rev-vdW-DF2 with HSE06 band edges predicts that B at an interstitial site (Bᵢ) in ordered Mg₀.₇₅Cd₀.₂₅Te (P-43m) (ordered structure, atoms exchanged with the bulk elements) (remark: a lower state may be missing; not checked against measurements) has a formation energy with the Fermi level at midgap of 4.11 eV and a lowest-formation-energy charge state at midgap of 1 e.
r2SCAN with HSE06 band edges gives interstitial Zn in GaAl3P4 (P-43m) (an ordered alloy, with the pure elements as reservoirs) (remark: a lower state may be missing; not checked against measurements) a formation energy with the Fermi level at midgap of 2.05 eV and a lowest-formation-energy charge state at midgap of 2 e.